CH2CHCH adsorbed on Rh(111) precovered with 9.9 O per nm², 1.01 nm² cell
functional: optB88-vdW//rev-vdW-DF2
remark: the same calculation in rev-vdW-DF2 missed its lab check on clean surfaces; the layer rearranges into a higher form than its reference, and a lower one may exist; the search may have missed a lower arrangement of the layer
formation energy ΔEf with respect to gaseous CH4 and H2: 3.62 eV
change in adsorption energy relative to the clean surface (positive = weaker binding): 1.29 eV

SiFN(CH3)2 adsorbed on Si-terminated IrSi(011) (axes b < a < c)
functional: RPBE//rev-vdW-DF2
remark: the same calculation in rev-vdW-DF2 missed its lab check
formation energy referenced to gas-phase CH4, NH3, SiH4, HF and H2: -0.49 eV

Mo(N(CH3)2)3(NH2) adsorbed on Mo/N-terminated β-Mo2N(001)
functional: r2SCAN+rVV10//rev-vdW-DF2
remark: the same calculation in rev-vdW-DF2 missed its lab check
formation energy relative to Mo(s), CH4(g), NH3(g) and H2(g): 2.55 eV

O-site Cl dopant in amorphous InGaZnO (In/Ga/Zn = 4/2/3), O site, pre-defect bonds to In of 2.10/2.11/2.18 Å, EF = EC, vs. ½Cl2 and ½O2
functional: DFT (r2SCAN)
remark: a learned potential made the glass; not checked against measurements; one site in one model; may include the glass's own relaxation; in a larger cell the conduction band may take its electrons; includes a lasting rearrangement of the glass
formation energy of the defect in the -1 charge state: 3.70 eV

CH3NH adsorbed on Si-terminated CoSi2(111)
functional: r2SCAN+rVV10//rev-vdW-DF2
remark: the same calculation in rev-vdW-DF2 missed its lab check
ΔE_form with CH4, NH3 and H2 gases as the energy reference: -0.11 eV

Si-terminated hexagonal MoSi2(10-11) with adsorbed CHCHCH
functional: RPBE//rev-vdW-DF2
remark: the same calculation in rev-vdW-DF2 missed its lab check
formation energy ΔEf with respect to gaseous CH4 and H2: 3.53 eV

N on O's site in amorphous InGaZnO4 of low density (5.53 g/cm³), at an O site originally bonded to Ga at 1.90 Å, Zn at 2.02 Å, In at 2.11 Å, Zn at 2.12 Å, Fermi level at the conduction band minimum, against ½N2 and ½O2
functional: DD-PBE0
remark: a learned potential made the glass; not checked against measurements, and a related check on crystals missed; one site in one model
formation energy of the defect in the +1 charge state: 6.05 eV
formation energy of the defect in the -1 charge state: 3.30 eV

AlCp adsorbed on Al/Sc-terminated Al3Sc(111)
functional: RPBE//rev-vdW-DF2
remark: the same calculation in rev-vdW-DF2 missed its lab check
formation energy (against AlCp(g)): -1.24 eV
formation energy w.r.t. Al(s) + CH4(g) + H2(g): 5.98 eV

fluorine interstitial (F_i) in amorphous In-Zn oxide with In:Zn = 1:3, mean over 4 sites with 2 Zn around the defect's anion, Fermi level at the conduction band minimum, against ½F2
functional: hybrid DFT (HSE06)
remark: a learned potential made the glass; not checked against measurements
formation energy of the defect in the -1 charge state: -2.55 eV

CH3NC(CH3)(O)NCH3(ads) on Co(0001)
functional: r2SCAN+rVV10//rev-vdW-DF2
remark: the same calculation in rev-vdW-DF2 missed its lab check
formation energy with CH4(g), NH3(g), H2O(g) and H2(g) as reference species: 4.59 eV

CH3N(C)CH2CH2NCH2 adsorbed on Al/Ni-terminated NiAl(110)
functional: RPBE//rev-vdW-DF2
remark: the same calculation in rev-vdW-DF2 missed its lab check
ΔE_form with CH4, NH3 and H2 gases as the energy reference: 8.48 eV

hydrogen interstitial close to the amorphous Al2O3/amorphous SiO2 interface, host a-SiO2, depth from interface 2: 1.5 Å, bonded neighbors: 1 O at q = +1, 1 Al at q = -1, Fermi level: VBM of a-Al2O3, reservoir: H2 molecules
functional: hybrid DFT (HSE06)
remark: one site in one model; the H stays a proton, with its electrons on the stack's own atoms; not checked against measurements
formation energy, charge state 0: 1.96 eV